At the TPSS level, Pb₂ZrSnO₆ [P4/mmm, No. 123] (remark: doubtful) shows a direction-averaged hole mass m_h (harmonic mean) of 1.613 m₀.
According to DFT (LDA), Ba₂LaRuO₆ [P-1, No. 2] has a calculated E_g of 0.00 eV.
At the LAK level, L11 NiCu [R-3m] (remark: doubtful) shows a density of states within about 0.2 eV of the Fermi energy of 0.841 states/eV per atom.
At the GW (G₀W₀@PBEsol) level, In₂SeS [P3m1, No. 156] shows a calculated E_g of 1.02 eV.
According to rVV10+SOC, ThAu [Cmcm, No. 63] (remark: doubtful: it includes the strain energy of another functional's geometry) has a formation enthalpy of -0.67 eV atom⁻¹.
According to PET-OMat-S (machine-learned potential), Li₂ScVRh₄ [R-3m, No. 166] (remark: without LO-TO splitting) has an ω_max(Γ) of 433 1/cm.
According to DFT-r2SCAN, Sn₂Si₄C₅Ge [Pm, No. 6] (uniaxial strain ∥ [100]: -1.2%) has a unit-cell parameter a of 4.540 Å, a cell length b of 3.193 Å, a cell parameter along the c axis of 10.90 Å, a ρ of 5.069 g/cc, a mean nearest-neighbor separation of 1.985 Å and a d_min(Sn–first shell) of 2.118 Å.
According to PBE+U, BaTiO3 [Amm2] (-0.5% biaxial strain in the (001) plane) has a calculated E_g of 2.70 eV. Measurements on BaTiO3 (P4mm) find a band gap of 3.3 eV (n-type).
According to DFT-PBE, CsRbZrCl₆ [F-43m, No. 216] has a G_H of 4.45 GPa, an E_VRH of 11.47 GPa, a stiffness matrix element C11 of 13.90 GPa, a stiffness matrix element C12 of 6.54 GPa and a stiffness matrix element C44 of 5.06 GPa.
According to CHGNet 0.3.0 (machine-learned potential), Nb₂InC MAX phase (+0.75% (11-20) biaxial strain) has a cell volume per atom of 16.3 A^3/atom.
At the PBE+U level, Gd5Ir2Zn4 [Pbam] shows a cell volume per atom of 22.7 A^3/atom.
According to CHGNet 0.3.0 (machine-learned potential), orthorhombic ZnSiN₂ [Pna2₁, No. 33] (uniaxial strain ∥ [010]: -2%) has a strain energy E_s of 2.855 meV/atom and an axial stress under uniaxial loading (tensile positive) of -4.267 GPa.
According to DFT-PBE, In3GaO6 [R3] has an electron band mass of 0.15 m₀.
According to DFT-HSE06, Sc₃LaO₆ [R3, No. 146] has a calculated E_g of 5.99 eV.
At the DFT-PBE level, a 2D form of GeSb₂Te₄ (+4% uniaxial strain along the shortest lattice vector) (remark: doubtful) shows an EA of 4.55 eV.
According to rev-vdW-DF2, Ge4SSe2Te [Pm] (+3.6% uniaxial strain along [100]) has a cell volume per atom of 24.5 A^3/atom.
According to BLYP+D3(BJ), Ga2Al2SbAs3 [Amm2] (+1.5% uniaxial strain along [010], other dimensions held) has a calculated smallest direct gap of 0.321 eV.
At the DFT-r2SCAN level, Sn₂Si₅Ge [P3m1, No. 156] (uniaxial strain ∥ [11-20]: +0.5%) shows a density of states within about 0.2 eV of the Fermi energy of 0.038 states/eV per atom, a strain energy E_s of 0.211 meV/atom and an axial stress under uniaxial loading (tensile positive) of 0.616 GPa.
According to DFT-PBEsol, Zr3TiO8 [Amm2] has a cell volume per atom of 10.8 A^3/atom.
According to DFT-PBEsol, Sc₂GaN₃ [P6₃/mmc, No. 194] has an energy measured from that of the P3m1 ordering with an unlike-pair fraction of 17% of -8.363 meV/atom.
At the DFT-PBE level, a sheet of Hf3Se5S shows a calculated E_g of 0.72 eV.
At the DFT (LDA) level, Ag₃PS₄ [Pmn2₁, No. 31] shows a direction-averaged hole mass m_h (harmonic mean) of 0.894 m₀.
At the DFT-PBEsol level, ZrTiO4 [P-4m2] shows a unit-cell parameter a of 3.483 Å, a cell parameter along the c axis of 5.146 Å, a ρ of 5.403 g/cc, a mean nearest-neighbor separation of 1.986 Å, a d_min(Zr–first shell) of 2.015 Å and a maximum first-shell bond length around zirconium of 2.015 Å. As measured, ZrTiO4 (orthorhombic, Pbcn) has a density of 5.15 g/cm³ (theoretical density from unit cell).
At the DFT (LDA) level, LuCoGa₅ [P4/mmm, No. 123] (uniaxial strain ∥ [001]: -1%) shows a density of states within about 0.2 eV of the Fermi energy of 0.261 states/eV per atom, a strain energy E_s of 0.874 meV/atom and an axial stress under uniaxial loading (tensile positive) of -1.744 GPa.